compound & case & method & highest Hirshfeld spin population on one ethyl ligand & Hirshfeld N_α − N_β for the Cl atom \\
\hline
gaseous SiEt3Cl⁺ & doublet, cation of: chlorotriethylsilane & ωB97X-D3(BJ) & 0.66 & 0.05 \\
gaseous SnEt3Cl⁻ & doublet, anion of: chlorotriethyltin & ωB97X-D3(BJ) & 0.20 & 0.16 \\